Simulation summary

At the DFT (PBEsol) level, polar orthorhombic (Pca21) ZrO₂ with Y on 6.25% of the cation sites and Ta on 6.25% of the cation sites (zero stress, one Zr₂₈Y₂Ta₂O₆₄ SQS supercell, coherent switching path through the t-phase) (remark: not checked against measurements) shows an energy barrier for polarization reversal of 36.8 meV per formula unit, an E_reversed − E_initial (dopants fixed in place) of -3.4 meV per formula unit and a Psp (half the switching charge along c) of 53.7 μC cm⁻². At the HSE06 on r²SCAN+rVV10 geometries level, polar orthorhombic (Pca21) HfO2 with Ce on 3.12% of the cation sites (stress-free, one quasi-random Hf31CeO64 cell, lowest unconstrained path found for polarization reversal in 32 formula units) (remark: not checked against measurements) shows an energy barrier for polarization reversal of 71.0 meV per formula unit. According to r²SCAN+rVV10, polar orthorhombic (Pca21) Hf0.5Zr0.5O2 with Si on 6.25% of the cation sites and uncompensated vacancies on 3.12% of the O sites (stress-free, one quasi-random Hf15Zr15Si2O62 cell, uniform polarization reversal with oxygen crossing the cation planes, through Pbcm) (remark: not checked against measurements; the polar phase is strongly distorted) has an energy barrier for polarization reversal of 186.9 meV per formula unit, an E_reversed − E_initial (dopants fixed in place) of 27.6 meV per formula unit and a Psp (half the switching charge along c) of 78.3 μC cm⁻². At the r²SCAN+rVV10 level, Mg-doped wurtzite ZnO with Mg on 50% of cation sites ((0001)-oriented film at -1% epitaxial strain, biaxial, one Zn₂₄Mg₂₄O₄₈ special quasirandom structure, uniform switching through the hexagonal layered (h-BN-type) phase) (remark: not checked against measurements) shows an energy barrier for polarization reversal of 233.6 meV per formula unit and an E_reversed − E_initial (dopants fixed in place) of 0.0 meV per formula unit.